At the DFT-r2SCAN level, the (221) surface of ZrOSe (P213) shows a surface energy of 0.78 J/m².